Calculated properties

Nb2Pt9Ag (space group P4/mmm) by r²SCAN -> interband part of Im ε(ω) at a photon energy of 0.5 eV 31, interband part of Im ε(ω) at a photon energy of 0.75 eV 36, interband part of Im ε(ω) at a photon energy of 1 eV 53, interband part of Im ε(ω) at a photon energy of 1.25 eV 49, interband part of Im ε(ω) at a photon energy of 1.5 eV 44, interband part of Im ε(ω) at a photon energy of 2 eV 36
orthorhombic Mg$_{3}$Ni (space group Pnma, No. 62) by r²SCAN -> interband part of Im ε(ω) at a photon energy of 0.5 eV 105, interband part of Im ε(ω) at a photon energy of 0.75 eV 67, interband part of Im ε(ω) at a photon energy of 1 eV 44, interband part of Im ε(ω) at a photon energy of 1.25 eV 32, interband part of Im ε(ω) at a photon energy of 1.5 eV 26, interband part of Im ε(ω) at a photon energy of 2 eV 21
hexagonal V$_{4}$AuInC$_{2}$ (space group P$\bar{6}$m2, No. 187) by r²SCAN -> interband part of Im ε(ω) at a photon energy of 3 eV 13, interband part of Im ε(ω) at a photon energy of 5 eV 13
orthorhombic ZrTaB$_{2}$ (space group Amm2, No. 38) by r²SCAN -> interband part of Im ε(ω) at a photon energy of 0.5 eV 14, interband part of Im ε(ω) at a photon energy of 0.75 eV 14, interband part of Im ε(ω) at a photon energy of 1 eV 14, interband part of Im ε(ω) at a photon energy of 1.25 eV 16, interband part of Im ε(ω) at a photon energy of 1.5 eV 19, interband part of Im ε(ω) at a photon energy of 2 eV 18
CrIr3 (space group Pm-3m) by r²SCAN -> interband part of Im ε(ω) at a photon energy of 0.5 eV 46, interband part of Im ε(ω) at a photon energy of 0.75 eV 35, interband part of Im ε(ω) at a photon energy of 1 eV 33, interband part of Im ε(ω) at a photon energy of 1.25 eV 44, interband part of Im ε(ω) at a photon energy of 1.5 eV 35, interband part of Im ε(ω) at a photon energy of 2 eV 38
MnNbS4 (space group C2/m) by r²SCAN+rVV10 -> interband part of Im ε(ω) at a photon energy of 3 eV 6.7, interband part of Im ε(ω) at a photon energy of 5 eV 7.8
hexagonal TbMn$_{6}$Sn$_{6}$ (space group P6/mmm, No. 191) by r²SCAN -> interband part of Im ε(ω) at a photon energy of 0.5 eV 78, interband part of Im ε(ω) at a photon energy of 0.75 eV 50, interband part of Im ε(ω) at a photon energy of 1 eV 46, interband part of Im ε(ω) at a photon energy of 1.25 eV 30, interband part of Im ε(ω) at a photon energy of 1.5 eV 26, interband part of Im ε(ω) at a photon energy of 2 eV 19
rhombohedral SrMgRhZn (space group R3m, No. 160) by r²SCAN -> interband part of Im ε(ω) at a photon energy of 0.5 eV 103, interband part of Im ε(ω) at a photon energy of 0.75 eV 33, interband part of Im ε(ω) at a photon energy of 1 eV 24, interband part of Im ε(ω) at a photon energy of 1.25 eV 17, interband part of Im ε(ω) at a photon energy of 1.5 eV 14, interband part of Im ε(ω) at a photon energy of 2 eV 14